Computed values

According to r2SCAN, rock salt strontium sulfide (space group Fm$\bar{3}$m) (at p = 3 GPa) has a m$_{h}$* (harmonic average over directions) of 0.538 m_e and a temperature of fusion (T$_{fus}$) of 3103 K. In the lab, SrS (cubic, Fm-3m) at ambient pressure shows a melting point of 2227 °C.
At the r2SCAN+rVV10 level, As$_{3}$N$_{5}$ (space group Imm2) (ε$_{biax}$ = +2.4% in the (100) plane, all other strains zero) shows a m$_{h}$* (harmonic average over directions) of 1.375 m_e, a strain energy of 6.453 meV per atom and a mean in-plane stress (negative in compression) of 4.027 GPa.
At the GFN1-xTB (tight binding) level, ZrSi$_{7}$C$_{8}$ (space group P3m1) shows a m$_{h}$* (harmonic average over directions) of 1.264 m_e.
At the r2SCAN+D3(BJ) level, Ga$_{2}$S$_{2}$Te (space group I4$_{1}$md) ((001) in-plane biaxial strain of +2.4%) (remark: doubtful) shows a m$_{h}$* (harmonic average over directions) of 1.905 m_e.
According to r2SCAN, SrPbSn$_{2}$O$_{6}$ (space group P4/mmm) (remark: doubtful) has a m$_{h}$* (harmonic average over directions) of 1.341 m_e.
According to LDA, In2GaYN4 (space group Pm) (+2% uniaxial strain along [001], other dimensions held) has a m$_{h}$* (harmonic average over directions) of 1.905 m_e.
At the PBEsol level, ScTaO$_{4}$ (scandium tantalate) (space group I$\bar{4}$m2) shows a m$_{h}$* (harmonic average over directions) of 1.754 m_e, a G$_{Hill}$ of 55.52 GPa, a VRH Young's modulus of 150.8 GPa, a stiffness matrix element C11 of 399.4 GPa and a stiffness matrix element C12 of 102.1 GPa.
At the PBEsol level, a 2D sheet of ZrSn$_{3}$S$_{8}$ (in-plane ε$_{xx}$ = ε$_{yy}$ = +1.2%) shows a m$_{h}$* (harmonic average over directions) of 0.366 m_e, a strain energy of 2.827 meV per atom and an average in-plane stress σ$_{2D}$ (+ tensile, − compressive) of 0.987 N/m.
According to PBEsol+U, Ba$_{2}$TiMnO$_{6}$ (space group Fm$\bar{3}$m) (remark: not the ground state; doubtful) has a m$_{h}$* (harmonic average over directions) of 1.113 m_e.
According to PBE, h-boron nitride (at p = 4.5 GPa) (remark: doubtful) has a m$_{h}$* (harmonic average over directions) of 0.868 m_e.
According to PBEsol, K$_{4}$CdP$_{2}$ (space group R$\bar{3}$m) (uniaxially strained by -1.6% along [11$\bar{2}$0]) (remark: doubtful) has a m$_{h}$* (harmonic average over directions) of 2.257 m_e.
According to PBE, SrPbCl$_{4}$ (space group R$\bar{3}$m) (remark: doubtful) has a m$_{h}$* (harmonic average over directions) of 1.131 m_e.
According to PBEsol, corundum-type indium oxide (space group R$\bar{3}$c) (remark: doubtful) has a m$_{h}$* (harmonic average over directions) of 1.631 m_e.
According to PBE, Li$_{6}$Se$_{2}$ClI (space group P4/mmm) has a m$_{h}$* (harmonic average over directions) of 0.940 m_e.
According to mBJ, anatase TiO2 (space group I41/amd) (-0.8% biaxial strain in the (100) plane) has a m$_{h}$* (harmonic average over directions) of 1.865 m_e. When unstrained TiO2 (anatase, I41/amd) is measured, the hole mass is 0.8 m_e (298 K).
At the LDA level, In2Ga6Se5S3 (space group P3m1) shows a m$_{h}$* (harmonic average over directions) of 0.203 m_e.